{"formula": "clean (0001) facet of Ru", "case": "reaction [C4H9S]* + Ru(EtCp)(dmpd) → dmpd* + [C4H9S]Ru(EtCp) (Ru(EtCp)(dmpd) = (2,4-dimethylpentadienyl)(ethylcyclopentadienyl)ruthenium) at a full inhibitor layer of butanethiol (bound by BuSH → C4H9S* + ½ H2; 5.7 per nm²), less one molecule per cell,, simulation cell cross-section 1.57 nm²", "xc": "rev-vdW-DF2//r2SCAN+rVV10", "remark": "not checked against measurements; the separated products may be too high", "net reaction energy with reactants and products at infinite separation [eV]": 3.38}